DFT results

- trigonal Fe2Si (P-3m1, #164), (0001) plane strained biaxially by +0.5%: DFT-PBEsol magnetic moment per atom 0.67 Bohr magnetons per atom
- orthorhombic CFeY2 (Immm, #71), (001) plane strained biaxially by +0.5%: SOGGA magnetic moment per atom 0.21 Bohr magnetons per atom
- Fe2Sn (P-3m1), spins ferromagnetic: hybrid DFT (HSE06) magnetic moment per atom 1.71 Bohr magnetons per atom
- IrCo5 (P-62m): DFT-PBEsol magnetic moment per atom 1.32 Bohr magnetons per atom
- CoNi2In (P4/mmm): DFT-PBEsol magnetic moment per atom 0.51 Bohr magnetons per atom
- monoclinic Bi3O9Ru2Sc (C2/m, #12): hybrid DFT (HSE06) magnetic moment per atom 0.14 Bohr magnetons per atom
- monoclinic Co2Pt3 (C2/m, #12): AM05 magnetic moment per atom 0.95 Bohr magnetons per atom
- tetragonal FeIn2S4 (I-4, #82), -1.5% biaxial strain in (110), no Poisson relaxation: DFT-PBEsol magnetic moment per atom 0.57 Bohr magnetons per atom
- Fe3CoPt2 (P2/m), -3.6% biaxial strain in the (010) plane: DFT (LDA) magnetic moment per atom 1.77 Bohr magnetons per atom
- rhombohedral Co3FeSc2 (R-3m, #166), (0001) plane strained biaxially by -1.6%: DFT (LDA) magnetic moment per atom 0.30 Bohr magnetons per atom
- trigonal Fe5Si (P-3m1, #164): v2-sregTM magnetic moment per atom 1.61 Bohr magnetons per atom
- Fe4C2AsSe (P-6m2): DFT (r2SCAN) magnetic moment per atom 0.81 Bohr magnetons per atom